DFT results

| compound | symmetry | case | theory | remark | result |
|---|---|---|---|---|---|
| V8N | P42/mnm | - | RPBE//rev-vdW-DF2 | not checked against measurements | ΔG_f(200 °C) from V(s) and N2(g, 1 bar), harmonic approximation -0.218 eV/atom; ΔG_f(300 °C) from V(s) and N2(g, 1 bar), harmonic approximation -0.202 eV/atom; ΔG_f(400 °C) from V(s) and N2(g, 1 bar), harmonic approximation -0.186 eV/atom |
| Si at the Σ5 (310)[001] symmetric tilt grain boundary in fcc Cu | - | substituting for Cu, 4.95 solute atoms per nm² | r²SCAN + Landauer transport | this method missed its lab check on pure metals' clean boundaries; may not be converged | solute-induced increase in specific grain boundary resistance 0.272 fΩ m²; resistance–area product (RA) 0.425 fΩ m²; mean reflection coefficient for electrons 32.7 %; Landauer conductance per unit cross-sectional area 0.7695 ×10¹⁵ S/m² |
| gas-phase reaction MoO(OiPr)4 → Mo(O)H(OiPr)3 + Me2CO | - | - | transition-state theory on PBE0-D3(BJ)//ωB97M-V | not checked against measurements | log10 of the HPL rate constant k∞ in s⁻¹ at 200 °C -5.6; log10 of the HPL rate constant k∞ in s⁻¹ at 300 °C -2.3; log10 of the HPL rate constant k∞ in s⁻¹ at 400 °C 0.1 |
| CuAl2 | I4/mcm | freestanding [001]-oriented nanowire, 0.96 nm in diameter,, 24 atoms per repeat, as Al16Cu8 | RPBE on rescaled r²SCAN geometries | not checked against measurements; partly reconstructed from the ideal cut | E − E_bulk per atom at 0 K 0.429 eV/atom; surface excess energy based on nominal area at 0 K 1.10 J/m^2 |
| hydrogen loss from adsorbed SiH2Cl (SiH2Cl* → SiHCl* + H*) on the Mo/Si-terminated (110) slab of tetragonal MoSi2 | - | - | harmonic transition-state theory on rev-vdW-DF2 | this method missed its lab check on barriers | log10 k_fwd (s⁻¹) at 200 °C 10.9; log10 k_fwd (s⁻¹) at 300 °C 11.3; log10 k_fwd (s⁻¹) at 400 °C 11.5; log10 k_b (s⁻¹ per site, unit coverages) at 300 °C 9.4 |
| pseudomorphic Rh/TiN(111) with a clean, Ti-terminated substrate | - | - | RPBE | the same calculation in r2SCAN+rVV10 missed its lab check on wetting; the slab's magnetism may be an artefact | ΔE per atom for adding monolayer 1 from unstrained bulk metal (< 0 for wetting) -1.01 eV; formation energy per atom of monolayer 2 relative to the unstrained bulk metal 0.73 eV; formation energy per atom of monolayer 3 relative to the unstrained bulk metal 0.22 eV; formation energy of the first monolayer per unit area, from the bulk metal and the bare substrate -2.10 J/m^2; binding energy per atom of the first monolayer relative to free atoms (positive = bound) 6.00 eV |
| a-HfO2 with an OH site density of 6.7 sites/nm² | - | reaction C3H7Cl2Si* + H* → C3H8 + Cl2Si* at a full inhibitor layer of trichloro(propyl)silane (bound by Si(nPr)Cl3 + H* → SiC3H7Cl2* + HCl; 2.5 per nm²), 1.19 nm² cell | transition-state theory on ωB97M-V//r²SCAN+rVV10 | r2SCAN+rVV10 missed its lab check on layers' densities and losses; a lower path may exist; one patch of a glass that a learned potential made; the loss may only thin the layer; with estimated vibrations | common logarithm of the net per-site reaction rate in s⁻¹ at 150 °C, competition from other reactions ignored -16.4; common logarithm of the net per-site reaction rate in s⁻¹ at 250 °C, competition from other reactions ignored -10.9; common logarithm of the net per-site reaction rate in s⁻¹ at 350 °C, competition from other reactions ignored -7.1; common logarithm of the net per-site reaction rate in s⁻¹ at 450 °C, competition from other reactions ignored -4.4 |
| CH3F/Si(100) adsorption system, bare p(2×2) substrate with buckled dimers | - | coverage 0.85 per nm², intact | r²SCAN+rVV10 | - | surface distortion energy 0.08 eV; adsorbate distortion energy 0.07 eV; interaction energy between the distorted adsorbate and distorted surface -0.65 eV; non-local dispersion part of the adsorption energy -0.16 eV; zero-point energy change upon adsorption (ΔZPE) 0.03 eV; highest harmonic wavenumber of the adsorbate 3202 1/cm |
| MeC(NMe)2 adsorbate layer on Rh(111) | - | 1.01 nm² cell, Me-amd: N,N'-dimethylacetamidinate | RPBE//rev-vdW-DF2 | not checked against measurements; the surface itself rearranges; at best metastable in rev-vdW-DF2; a forced packing, past saturation | adlayer formation energy per adsorbate at 5.0 nm⁻², from CH4(g), NH3(g) and H2(g) 7.86 eV |
| gaseous Si(NH3)⁻ | - | quartet, in loosely held pieces, anion of: amminesilicon | ωB97X-D3(BJ) | - | q_Hirshfeld(Si) -0.91 e; Si Hirshfeld spin population 2.89 |
| isolated neutral B–Pt diatomic system | - | lowest electronic state found, relative to the separate atoms | scalar-relativistic CCSD(T) | not checked against measurements; lacks spin-orbit coupling, which matters here | two-body interaction energy at 1.4 Å separation -1.667 eV; two-body interaction energy at 1.5 Å separation -3.922 eV |
| gas-phase dissociation MgEt(NH2) → MgEt + NH2 | - | - | PBE0-D3(BJ)//ωB97X-D3(BJ) | not checked against measurements | bond dissociation energy at 0 K 3.34 eV |
| CH3C(C)CH2* dissociation to CH3C(C)CH* + H* at the (110) surface of molybdenum | - | - | r²SCAN+rVV10//rev-vdW-DF2 | the same calculation in rev-vdW-DF2 missed its lab check | E_TS − E_IS, with the adsorbed reactant as initial state 0.46 eV |
| GaN | - | Sb_{Ga}, neutral | r²SCAN + T-matrix | not checked against measurements | frequency of resonant phonon scattering 2.5 THz |
| amorphous InGaZnO4 with 6.9 OH per nm² | - | surface Ga atom (bonded to 4 O, and to S of the adsorbate; 2.4 Å below the adsorbate-free surface's top heavy atom) beside intact adsorbed EtSH, coverage 0.86 per nm² | PBEsol ΔSCF on r²SCAN+rVV10 geometries | its lab check passed, but had no case like this; one small patch, and a learned potential made the glass; the surface is metastable, as it has a lower form; its calibration, in a metal, may not carry over | binding energy E_b of the gallium 2p3/2 level with respect to the vacuum level of the surface without adsorbates (calibrated to one measured line) 1121.95 eV |
| gaseous SnMe3Cl⁻ | - | doublet, anion of: chlorotrimethyltin | ωB97X-D3(BJ) | - | q_Hirshfeld(Sn) 0.27 e; least positive q_Hirshfeld on one Me ligand -0.27 e; most positive net charge on a single CH3 ligand from Hirshfeld population analysis -0.23 e; q_Hirshfeld(Cl) -0.52 e; Sn Hirshfeld spin population 0.57; minimum stockholder (Hirshfeld) spin population summed over the atoms of one methyl ligand 0.04 |
| dysprosium-doped wurtzite GaN (8.33% of cation sites) | - | stress-free, one quasi-random Ga44Dy4N48 cell | PBEsol | not checked against measurements | kt² 3.1 % |
| SiH3 adsorbed on bare Ge(100), with buckled dimers (p(2×2)) | - | coverage 0.78 per nm², intact | rev-vdW-DF2//r²SCAN+rVV10 | the same calculation in r2SCAN+rVV10 missed its lab check | ΔE_ads (negative means binding) -2.14 eV |
| wurtzite GaN with Mg on 4.17% of the cation sites and Zr on 4.17% of the cation sites | - | stress-free, one quasi-random Ga44Mg2Zr2N48 cell, uniform polarization reversal through the layered hexagonal structure | r2SCAN | the same calculation in r2SCAN+rVV10 missed its lab check; real films switch at far lower fields | E_c,int from the path's maximum slope, forward direction 35.5 MV/cm; backward-switching intrinsic E_c, from the steepest gradient of the energy–polarization path 34.6 MV/cm |
| magnesium-doped wurtzite ZnO (66.7% of cation sites) | - | (0001) film at +2% biaxial strain, one quasi-random Mg32Zn16O48 cell, single domain | r²SCAN+rVV10 | this method missed its lab check | out-of-plane d33,f of a substrate-clamped film 24.63 pm/V |
| clean TiN(100) surface | - | HfCl4 adsorbed on a full inhibitor layer of aniline (bound by aniline → C6H6N* + ½ H2; 4.5 per nm²), less one molecule per cell,, 1.78 nm² cell | transition-state theory on optB88-vdW//r²SCAN+rVV10 | not checked against measurements; with estimated vibrations | Arrhenius activation energy E_a,des for desorption of the intact molecule, T = 250 °C 0.63 eV; log10 of the rate constant for non-dissociative desorption in s⁻¹ at 150 °C 9.4; log10 of the rate constant for non-dissociative desorption in s⁻¹ at 250 °C 10.8; log10 of the rate constant for non-dissociative desorption in s⁻¹ at 350 °C 11.8 |
| RuAl | Pm-3m | freestanding [110]-oriented nanowire, 0.57 nm in diameter,, 8 atoms per repeat, as Al4Ru4 | PBEsol on rescaled r²SCAN geometries | functionals differ widely on its moments; its moments gain little, and may vanish with more k-points; another spin state competes | N(E_F) 1.15 states/(eV atom) |
| In-Ga-Zn oxide (amorphous, 4:2:3 metal atomic ratio) | - | O atom (bonded to 3 In at 2.08 to 2.15 Å), defect-free, quenched sample 2 | r²SCAN with semicore states | such values missed their lab check; a learned potential made the glass | C_Q (e²qQ/h) of ¹⁷O 5.34 MHz |
| normal In-O bond near the interface of amorphous Al2O3 on bixbyite In2O3(001) | - | 0.6 Å into the bixbyite In2O3 from interface 2, total charge 0, reaction: In-O + H2O → In-OH + H-O | r²SCAN+rVV10 | one path at one site in one model; not checked against measurements | transition-state energy, E_TS, with the bare neutral site and H2O in the gas phase as the energy zero 0.85 eV; energy change from the isolated neutral site and gaseous H2O to the final state 0.58 eV |
| HNMe2 adsorbed on a free monolayer of MoS2 | - | coverage 0.72 per nm², intact | HSE06-D3//r²SCAN+rVV10 | not checked against measurements | ΔE_ads (negative means binding) -0.46 eV |
| amorphous In-Zn-O with In:Zn = 1:2 | - | nearest metal to an H on metal at an O vacancy holding one H (charge +1) | HSE06 ΔSCF on r²SCAN geometries | not checked against measurements; a learned potential made the glass; some sites include a lasting rearrangement of the glass | intersite spread in the chemical shift of the Zn 2p photoelectron binding energy (1σ, restricted to the 5 sites where that atom is Zn) 0.22 eV |
| NbCoSi | Pnma | r2SCAN structure, axes b < a < c | HSE06 + Boltzmann transport with a constant mean free path | not checked against measurements | transverse ordinary magnetoresistance Δρ/ρ_0 (three-axis mean, B × mean free path = 100 T·nm) 1.6 %; transverse ordinary magnetoresistance Δρ/ρ_0 (three-axis mean, B × mean free path = 1000 T·nm) 58 %; orbital Δρ/ρ (B ∥ I, three-axis average, Bℓ = 100 T nm) 0.55 %; orbital Δρ/ρ (B ∥ I, three-axis average, Bℓ = 1000 T nm) 15 % |
| gas-phase reaction Mo(iPr-amd)3 + H2 → MoH(iPr-amd)2 + HiPr-amd | - | iPr-amd: N,N'-diisopropylacetamidinato | ωB97M(2)//PBE0-D3(BJ) | not checked against measurements; the saddle lies below the separated products; oxidative addition wasn't searched | H_TS − ΣH(separated reactants) at 298 K, one step 106.1 kJ mol⁻¹ |
| aqueous half-reaction [Mn(OH)(H2O)5]²⁺ + e⁻ ⇌ [Mn(OH)(H2O)5]⁺ | - | - | ωB97M-V/SMD//B3LYP-D4 with no outer waters and a literature proton hydration energy | this method missed its lab check; the method's mean absolute error on like measurements is 0.49 V | standard half-cell reduction potential versus SHE 1.30 V |
| anatase TiO2 | I41/amd | N on O's site next to interstitial H, charge 0, Cs symmetry, local vibrational mode: the 2nd highest of 2, a bend or wag of H across its bond to N | r2SCAN | may lie within the host's longitudinal optical band | wave number within the harmonic approximation 921 1/cm; harmonic vibrational frequency with the defect's ¹⁴N replaced by ¹⁵N 918 1/cm |
| V lattice-matched in-plane to an Ru(0001) substrate | - | - | PBEsol | the same calculation in r2SCAN+rVV10 missed its lab check on wetting; a layer relaxed to another structure in this method | energy per atom to bury the first monolayer beneath the top substrate layer -0.50 eV |
| F-terminated α-cristobalite SiO2(101) (4.9 F nm⁻²) | - | etch step (*O)2SiF2 + HCl(g) → (*O)SiClF2 + *OH (HCl breaking the Si-O back bond; once the site has reacted with 1 HF), 1.63 nm² cell | transition-state theory on rev-vdW-DF2//r²SCAN+rVV10 | r2SCAN+rVV10 missed its lab check on barriers | log base 10 of the number of barrier crossings per second per open site from the gas at 25 °C and 1 Torr -16.9; log base 10 of the number of barrier crossings per second per open site from the gas at 250 °C and 1 Torr -8.7; log base 10 of the number of barrier crossings per second per open site from the gas at 600 °C and 1 Torr -4.2; log10 of the elementary-step rate constant in s⁻¹ from the adsorbed state at T = 25 °C -11.1; log10 of the elementary-step rate constant in s⁻¹ from the adsorbed state at T = 250 °C -1.8 |